Sc2Rh4Ni2BC (P4/mmm) (1 + 1 superlattice) was studied in AM05, where its theoretical Eg equals 0.0 eV. Hf4ZrTiN2 (hafnium zirconium titanium nitride) (Cmmm, orthorhombic) (2:2 superlattice) was studied in LDA, where its theoretical Eg equals 0.0 eV. Within r2SCAN, TiZrSi2O8 (Pmma, orthorhombic) (2:2 superlattice) is found to have a theoretical Eg of 2.9 eV. Within BEEF-vdW, ScPtPdZn (I-4m2) is found to have a theoretical Eg of 0.0 eV.